Crystal & Symmetry & Case & Functional & Remark & Result \\
\hline
BaSn$_{2}$S$_{5}$ & Pccn, No. 56 & - & r²SCAN & - & incompressibility 35 GPa \\
natrotantite (Na$_{2}$Ta$_{4}$O$_{11}$) & - & - & r2SCANh & - & net magnetic moment μ 0.00 μ_B/atom \\
Gd$_{2}$Hf$_{2}$O$_{7}$ & Fd$\bar{3}$m, No. 227 & - & r2SCAN with the gap of HSE06, with independent particles & - & imaginary part of the film's refractive index at 193 nm 0.24; optical constant n of the film at a wavelength of 193 nm 2.61 \\
PtInGe & P4/nmm, No. 129 & - & r²SCAN & - & ratio of the second-largest to the largest principal plasma energy 1; total solar absorptance of a smooth, flat surface 31 %; visible light transmission (VLT) at 200 nm film thickness 0.00 %; Q$_{LSP}$ (−ε′/ε″) at 555 nm 0.61; R(555 nm) 60 %; polarization contrast in reflectance at 555 nm 8 points \\
PrNiSb & P6$_{3}$/mmc, No. 194 & - & r2SCAN, for the best-conducting or the mean polarisation & above a zero of ε1 at 0.54 eV that is too damped to count & lowest plasmon excitation energy (polarization-averaged or polarized along the best-conducting direction) 14.12 eV \\
ScAsO$_{4}$ & I4$_{1}$/a, No. 88 & - & r²SCAN & - & optical dielectric constant 4.24; lowest zone-center optical phonon frequency 185 cm⁻¹; maximum zone-center phonon frequency with LO-TO splitting 890 cm⁻¹; average frequency of the IR-active modes 275 cm⁻¹ \\
BiThTe & P4/nmm & (111) surface & r2SCAN+rVV10 & - & γ$_{surf}$ 0.70 J m-2 \\
ScAl2B6 & P6/mmm & (10-11) surface & r²SCAN & - & WF 4.21 eV \\